Calculations on AuAlTe2 (space group Cm) with PBE yield a theoretical Eg of 0.00 eV. With HSE06@PBE, we obtain for As2Te3 (space group C2/m) a theoretical Eg of 0.49 eV. In the lab, it shows a band gap of 1.0 eV (298 K).